Simulation summary

- Ga5CoLu in #123: DFT-PBEsol electronic density of states near the Fermi level (within about 0.2 eV) 0.296 states/eV per atom
- TaAsI in #156: DFT-PBE calculated bandgap energy 0.00 eV
- NiPtTe2 in #164, +1.5% uniaxial strain parallel to [1-100]: DFT (LDA) calculated bandgap energy 0.00 eV
- CuPt-ordered Ga2PAs, +3% uniaxial strain parallel to [0001]: MACE-MPA-0 (machine-learned potential) lowest ω_opt(Γ) (< 0 if imaginary) 75.83 cm-1
- ZrPtS2Se2, sheet, +1.5% biaxial strain in its plane: DFT (r2SCAN) calculated bandgap energy 0.93 eV
- LaCuAl3 in I4mm: AM05 heat of formation -0.43 eV per atom
- chalcopyrite InCuSe2, -0.5% isotropic strain within the (110) plane: DFT-PBE E_strain 0.412 meV per atom, average in-plane stress (tensile positive) -0.472 GPa
- CuNiCo in #156, (10-10) plane strained biaxially by +1.5%, remaining dimensions unchanged: EAM (force field) E_strain 5.196 meV per atom, average in-plane stress (tensile positive) 4.717 GPa